monoclinic SiSTe in P2/m by r²SCAN+rVV10 => mean density of states in a window of roughly ±0.2 eV centred on E<sub>F</sub> 0.146 states/eV per atom, isotropic shear modulus μ (Hill approximation) 13.99 GPa, Hill-averaged Young's modulus 37.20 GPa, Poisson's ratio ν<sub>H</sub> in the Hill approximation 0.329, longitudinal sound speed in the polycrystalline material 3.496 km/s, polycrystalline transverse sound velocity 1.765 km/s
Ba2Ag2HfS5 in C2/m by PBEsol => θ<sub>D</sub>^el 258.9 K
SrW2O6 in C2/m by PET-MAD-S 1.6 (machine-learned potential) => bulk modulus B 112 GPa
tetragonal TiMo<sub>2</sub>Al<sub>2</sub> intermetallic in P4/mbm, -1.2% biaxial strain in the (110) plane by r²SCAN => calculated bandgap 0.00 eV
tetragonal YIn<sub>2</sub>AlN<sub>4</sub> (yttrium indium aluminum nitride) in I4/mmm, on the lattice of ScIn2AlN4 by r²SCAN => average nearest-neighbor distance ⟨d<sub>NN</sub>⟩ 2.140 Å, average Y-site bond length (6 nearest neighbors) 2.333 Å
NaRb2Ag3BiSb in R3m by r²SCAN => reciprocal of the direction-averaged inverse hole effective mass 1.201 m_0
monoclinic Ni<sub>5</sub>AgCu<sub>4</sub>Bi<sub>2</sub> intermetallic in Cm, on the lattice of Ni5AgCu4Sn2 by r²SCAN => average nearest-neighbor distance ⟨d<sub>NN</sub>⟩ 2.506 Å, average Bi-site bond length (14 nearest neighbors) 2.750 Å
monoclinic FeSO<sub>4</sub> in C2/c, on the lattice of CuSO4 by PBEsol => largest atomic spin magnetic moment 3.572 μB [lab value: unstrained FeSO4 (CrVO4 type, Cmcm): ordered moment 4.1 μB (for Fe)]
monoclinic OsHBr<sub>2</sub>Cl<sub>4</sub> in C2/m, -2% biaxial strain in the (100) plane by LDA => largest atomic spin magnetic moment 1.617 μB
rhombohedral MgZn<sub>6</sub>S<sub>6</sub>Se in R3m, -2% biaxial strain in the (0001) plane by EV93 => calculated min. direct gap 2.326 eV
tetragonal ZrGaMg<sub>2</sub> intermetallic in I4/mmm by PBEsol => calculated bandgap 0.00 eV
triclinic C<sub>10</sub>H<sub>6</sub>Cl<sub>2</sub>AuI<sub>4</sub>N<sub>2</sub> in P-1, -2% biaxial strain in the (001) plane by HSE06+D3(BJ) => calculated bandgap 0.00 eV